First-principles data

crystal, symmetry, case, lab value, theory, remark, result
Si3C2Ge, C2, "(100) surface, 15.2 Å film", -, SevenNet-0 (machine-learned potential), -, E_surf 0.90 J/m^2
Ge5N8Si, Cc, "neutral N monovacancy (site 5 of 8), periodic cell with 28 atoms", -, DFT (LDA), -, computed energy gap between occupied and unoccupied states 0.000 eV
Ti3Co3Ge2Si, P-6, -, -, DFT-PBE, doubtful: it includes the strain energy of another functional's geometry, formation energy from the elements -0.59 eV per atom
CGeSi2(11-20) slab, R3m, thickness t = 3.6 Å, -, DFT-PBE, -, EA 4.13 eV
BrCaCsI2, Pmmm, "neutral antisite I on the Br sublattice, periodic cell with 30 atoms", -, DFT-PBEsol, -, average outward relaxation of the first-neighbor shell around the defect 0.110 angstrom; greatest distance moved by any host atom 0.110 angstrom
β-strontium disilicide(110) slab, -, thickness t = 6.2 Å, "bulk SrSi2 (SrSi2 type, P4332): band gap = 0.04 eV (thermal gap from carrier density at 180-300 K, Hall carrier density)", PBEsol+D3, -, computed VBM–CBM gap 0.00 eV
rock-salt lead(II) telluride(001) slab, Fm-3m, thickness t = 12.9 Å, PbTe (Fm-3m): ionisation energy = 4.9 eV (photoemission threshold), WC, -, IP 4.54 eV
NRe3(11-20) slab, P-6m2, thickness t = 7.0 Å, -, PET-OMAD-S (machine-learned potential), -, E_surf 3.70 J/m^2
B33 ZrNi, Cmcm, "(010) surface, 5.0 Å film", "bulk ZrNi (CrB type, Cmcm): band gap = 0 eV (a metal, no gap)", DFT (LDA), -, computed VBM–CBM gap 0.00 eV
Cd2P3I, C2/c, -, -, SCAN, doubtful: it includes the strain energy of another functional's geometry, formation energy from the elements -0.33 eV per atom
cubic aluminium phosphide(110) slab, -, thickness t = 5.8 Å, -, PBE+D3, -, EA 5.00 eV
Al3Ga2InN6, Cm, "neutral Ga monovacancy (site 1 of 2), periodic cell with 36 atoms", -, mBJ, -, computed widest gap in the density of states around EF 0.808 eV; computed energy gap between occupied and unoccupied states 0.600 eV